Computed values

1. clean p(2×2)-reconstructed Si₀.₅Ge₀.₅(100) surface with asymmetric dimers, Cl atom (bonded to Si; Cl-Si 2.11 Å; one of 4 alike) of intact adsorbed Si2Cl6, at a coverage of 0.82/nm²: PBEsol ΔSCF on r²SCAN+rVV10 geometries (remark: not checked against measurements; one random arrangement of the alloy; at best metastable, as a reacted form is lower) Cl 2p3/2 BE shift (reference: Cl attached to Si in Si₂Cl₆ vapor) -2.48 eV
2. clean β-Ga₂O₃(010) surface, Cl atom (bonded to 2 Ga of the surface) of reacted ZrCl4 (split into Cl3Zr (on Ga and O) and Cl (on Ga)), at a coverage of 0.73/nm²: r²SCAN ΔSCF on r²SCAN+rVV10 geometries (remark: not checked against measurements; the surface is metastable, as it has a lower form; other products may be lower) Cl 2p3/2 BE shift (reference: Cl attached to Zr in ZrCl₄ vapor) -0.35 eV, initial-state contribution to the chlorine 2p3/2 chemical shift from chlorine bonded to zirconium in ZrCl₄ vapour 0.89 eV, core-hole screening part of the Cl 2p3/2 CLS relative to Cl bonded to Zr in an isolated ZrCl₄ molecule -1.24 eV
3. CoSi₂(111) (bare, Si-Co-Si termination), Cl atom (in Cl3Ta; bonded to Ta, and to Si of the surface) of reacted TaCl5 (split into Cl3Ta (on Co and Si), Cl (on Si) and Cl (on Co and Si)), at a coverage of 0.91/nm²: PBEsol ΔSCF on r²SCAN+rVV10 geometries (remark: not checked against measurements; other products may be lower) ΔEB(Cl 2p3/2) + Φ(adsorbate-free surface), relative to the average over 5 Cl bonded to Ta in gaseous TaCl₅ -2.08 eV
4. amorphous Ta2O5 with 4.7 OH per nm², Cl atom (in Cl3Si; bonded to Si; one of 3 alike) of reacted SiCl4 (split into Cl3Si (on O) and Cl (with no bond to the surface)), coverage 0.79 per nm²: PBEsol ΔSCF on r²SCAN+rVV10 geometries (remark: not checked against measurements; one small patch, and a learned potential made the glass; the surface is metastable, as it has a lower form; other products may be lower) Cl 2p3/2 BE shift (reference: Cl attached to Si in SiCl₄ vapor) -2.46 eV
5. bare Co(0001) slab, Cl atom (bonded to Hf, and to 3 Co of the surface; one of 2 alike) of intact adsorbed HfCp2Cl2, at a coverage of 1.19/nm²: RPBE ΔSCF on r²SCAN+rVV10 geometries (remark: not checked against measurements) core-level Cl 2p3/2 binding-energy shift (relative to Cl bonded to Hf in gaseous HfCp2Cl2, after adding the adsorbate-free surface's work function) 0.08 eV
6. (2×2)-O/Ru(0001) (0.25 ML, hcp hollow), Cl atom (bonded to W, and to Ru of the surface; one of 2 alike) of intact adsorbed WCl5, at a coverage of 0.99/nm²: RPBE ΔSCF on r²SCAN+rVV10 geometries (remark: not checked against measurements) Cl 2p3/2 BE shift (after adding the work function of the surface without adsorbates, reference: Cl attached to H in HCl vapor) -3.79 eV
7. bare GaAs(110), Cl atom (bonded to Cl, and to Ga of the surface) of intact adsorbed Cl2, coverage 0.74 per nm²: r²SCAN ΔSCF on r²SCAN+rVV10 geometries (remark: not checked against measurements; at best metastable, as a reacted form is lower; less sure, as electrons probably drifted into a level that the hole pulls down) Cl 2p3/2 binding energy minus that of Cl bonded to Cl in gaseous Cl₂ -4.07 eV, final-state contribution ΔE_final to the Cl 2p3/2 BE shift from Cl bonded to a neighboring Cl in gaseous Cl₂ -3.94 eV
8. surface-fluorinated (1̄11)-oriented monoclinic HfO₂ (fluorine areal density 18.3 nm⁻²), Cl atom (bonded to Al; one of 2 alike) of intact adsorbed AlCl3, at a coverage of 0.76/nm²: HSE06 ΔSCF on r²SCAN+rVV10 geometries (remark: not checked against measurements; the surface is metastable, as it has a lower form; a bond of the surface opens) Cl 2p3/2 BE shift (reference: Cl attached to Al in AlCl₃ vapor) -0.65 eV